IrSb2 in P2_1/c, As dopant on a Sb site (As_{Sb}), 4e site, x = 0.16, y = 0.64, z = 0.32, in the growth limit that most favours the defect by r2SCAN with HSE06 band edges (remark: further charges may be stable) -> formation energy ΔEf with the Fermi level at the center of the bandgap 0.25 eV
MgPdPt2O6 in Cmmm, F on O's site, site 4j at 0 0.15 0.5 by r2SCAN with HSE06 band edges (remark: further charges may be stable) -> unpaired-spin count for q = +1 0.00, unpaired-spin count for q = 0 1, unpaired-spin count for q = -1 2